DFT results

V3Al [Pm-3n], Ir substituting for Al, 1 in 8 by DFT-HSE06 → density of states within about 0.4 eV of the Fermi level 0.692 states/eV per atom, spin polarisation near the Fermi level -33.20 %, largest spin moment on one atom 0.559 μB
tungsten sesquioxide [R-3c, rhombohedral] by DFT-PBEsol → density of states within about 0.4 eV of the Fermi level 0.119 states/eV per atom
Sc8Se3S4 [C2/m, monoclinic], neutral Se self-interstitial, simulation box of 30 atoms by DFT (LDA) → density of states within about 0.4 eV of the Fermi level 0.516 states/eV per atom
Zr2NbCN2 [I4/mmm, tetragonal], neutral Zr vacancy, simulation box of 30 atoms by DFT-r2SCAN → density of states within about 0.4 eV of the Fermi level 0.237 states/eV per atom
MnFeBr4 [R-3m, rhombohedral], neutral Br vacancy (next to 3 Fe), simulation box of 24 atoms by r²SCAN+rVV10 (remark: doubtful: the cell, or its vacuum, may be too small for this result) → density of states within about 0.4 eV of the Fermi level 0.184 states/eV per atom
Mg9In4 [I4/m, tetragonal], neutral In vacancy, simulation box of 39 atoms by DFT-PBEsol → density of states within about 0.4 eV of the Fermi level 0.406 states/eV per atom
Ag2RhCl6 [R-3, rhombohedral], neutral O interstitial, simulation box of 36 atoms by rVV10 → density of states within about 0.4 eV of the Fermi level 0.775 states/eV per atom
Nb2Pt3S8Se2 [P-3m1], Bi substituting for Se, 1 in 6 by HISS → density of states within about 0.4 eV of the Fermi level 0.273 states/eV per atom